ferroelectric orthorhombic ZrO2, Au_i; G₀W₀@r2SCAN + r2SCAN relaxation energies (remark: a lower state may be missing; spin-orbit coupling matters here, and is left out; less sure for a partly filled d or f shell; the carriers may be the host's own; the host's gap may be too narrow; not converged with the cell's size; not checked against measurements); transition level above valence band (+3/+1) 1.53 eV
ordered In0.125Al0.875N (Cm), Ru_i, alloy with an ordered atomic arrangement; DD-RSH-CAM (remark: a lower state may be missing; less sure for a partly filled d or f shell; this method missed its lab check); transition level above valence band (+3/+2) 0.90 eV; transition level below conduction band (+3/+2) 4.32 eV; transition level above valence band (+2/+1) 3.67 eV; transition level below conduction band (+2/+1) 1.55 eV
W_Se in free-standing monolayer 2H-WSe2 under 2% biaxial tensile strain; HSE (remark: such values missed their lab check); transition level above valence band (0/-1) 1.45 eV; transition level below conduction band (0/-1) 0.34 eV; transition level relative to the vacuum level (0/-1) -4.11 eV
rhombohedral Sb2Te3 (R-3m), Zr_Sb; DD-RSH-CAM + a hydrogenic model with r2SCAN's band mass (remark: an unsure finite-size correction; spin-orbit coupling matters here, and is left out; less sure for a partly filled d or f shell; this method missed its lab check); transition level above valence band (+1/0) 0.28 eV; transition level below conduction band (+1/0) 0.00 eV
MgO (Fm-3m), B_i; r2SCAN with HSE06 band edges (remark: a lower state may be missing; an unsure finite-size correction; the host's gap may be too narrow); transition level above valence band (+3/0) 4.48 eV; transition level below conduction band (+3/0) 2.06 eV
zinc-blende GaAs (F-43m), As_Ga, spin state with total moment 1 μB for defect charge +1 and 0 μB for defect charge 0; DD-r2SCAN (remark: this level is far from its measurements); transition level above valence band (+1/0) 0.82 eV; transition level below conduction band (+1/0) 0.53 eV
4H-SiC (P6_3mc), N_i, total magnetization (μB): 1 for q = 0, 0 for q = -1, metastable minimum for q = -1; HSE; transition level above valence band (0/-1) 2.37 eV; transition level below conduction band (0/-1) 0.77 eV
zinc atom replacing tin in a free-standing 1T-SnS2 monolayer; rev-vdW-DF2 (remark: the same atoms are lower as another defect; an unsure charge correction; such values missed their lab check); transition level above valence band (+2/0) -0.01 eV; transition level below conduction band (+2/0) 1.49 eV; transition level relative to the vacuum level (+2/0) -6.95 eV
tetragonal MgF2, P_i; HSE (remark: a lower state may be missing; an unsure finite-size correction; the host's gap may be too narrow; this method missed its lab check); transition level above valence band (+5/+3) 2.62 eV; transition level below conduction band (+5/+3) 6.85 eV
c-Si, Ga_Si; DD-RSH-CAM (remark: may be too deep; this method missed its lab check); transition level above valence band (0/-1) 0.26 eV; transition level below conduction band (0/-1) 0.83 eV; vs expt.: Si (Fd-3m): defect level above the valence band = 0.0723 eV (for Ga, acceptor, optical ionization energy); Si (diamond, Fd-3m): defect level above the valence band = 0.072 eV (single crystal, for Ga, acceptor)
Si2ON2 (Cmc2_1), Sn_Si; r2SCAN with HSE06 band edges (remark: the host's gap may be too narrow); transition level above valence band (0/-2) 4.74 eV; transition level below conduction band (0/-2) 1.87 eV
Li adatom on free-standing monolayer 2H-WS2; dielectric-dependent range-separated hybrid r2SCAN (remark: a shallow level, mostly set by the cell's size; depends on the cell's size; such values missed their lab check); transition level above valence band (+1/0) 2.14 eV; transition level below conduction band (+1/0) 0.78 eV; transition level relative to the vacuum level (+1/0) -4.29 eV